DFT results

Crystal	Space group	Case	Method	Remark	E_f [eV]
Al2NP	P3m1	neutral O interstitial, under -2% of biaxial strain in the (0001) plane (on the ordered crystal's own axes), 36-atom cell, from the pure elements	PBE+D3	doubtful: it includes the strain energy of another functional's geometry	-1.78
CaZnF4	I41/a	neutral Zn vacancy, 24-atom cell, from the pure elements	SevenNet-l3i5 (machine-learned potential)	-	8.36